Computed values

Compound, Space group, Case, Functional, Remark, Result
TaSi2, P6222, "Se on Si's site at the stacking fault on (0001), with a shift of 1/6[2-1-10]", DFT-r2SCAN, not checked against measurements, "ΔE_seg (site adjacent to the fault plane, nearest position, negative = segregation favored) -0.291 eV; minimum segregation energy among sites near the fault, negative if attractive -0.589 eV; Δγ per 1% of sites (dilute random solution estimate) -13.2 mJ/m²"
4H-silicon carbide, #186, "pair made of interstitial N and interstitial H, spin magnetic moments of 1 and 0 μB in charge states +1 and 0, respectively", DD-r²SCAN, -, generalised configuration coordinate offset ΔQ between the +1 and 0 charge states 0.70 amu^½ Å; peak atomic displacement for the +1/0 charge-state pair 0.06 Å